Calculated properties

r²SCAN gives the (105) facet of Mg$_{15}$PdHf$_{16}$N$_{32}$ (space group I-4m2, #119) a specific surface energy of 1.69 J/m2.